Computed values

Formula, System, Functional, Remark, "In dopant segregation energy referenced to the mid-film position, negative for favorable segregation [eV per In]"
"free-standing TiO2(110) thin film (rutile, P42/mnm, 6 cation layers)", "2×1 supercell, non-passivated, 2 In_Ti and 1 V_O in each 38 Å² cell, dopants placed in the outermost cation layer", r2SCAN on r2SCAN+rVV10 geometries, the same calculation in r2SCAN+rVV10 missed its lab check, -0.417